Calculated properties

r2SCAN predicts that hexagonal TiVB4 (titanium vanadium boride) in No. 191 has a Ti-3d N(EF) per eV per Ti atom of 0.53, a V-3d N(EF) per eV per V atom of 1.05 and a B-2p N(EF) per eV per B atom of 0.064.